r2SCAN meta-GGA predicts that Ca2GeO4 (Pbca) has a calculated band gap of 4.17 eV.
HSE06 hybrid DFT gives Si6C6H7 (Cm) a calculated band gap of 3.24 eV.
HSE06 hybrid DFT gives As2F4O4Sr3 (P2_1/c) a calculated band gap of 5.25 eV.
HSE06 hybrid DFT predicts that Ba2CuWO6 (I4/mmm) has a calculated band gap of 3.71 eV.